First-principles data

With PBEsol, we obtain for HfFeAl5 (P4/mmm) (-3.6% biaxial strain in the (110) plane) an energy relative to the unstrained cell of 32.56 meV/atom and a mean in-plane stress, positive in tension of -9.227 GPa.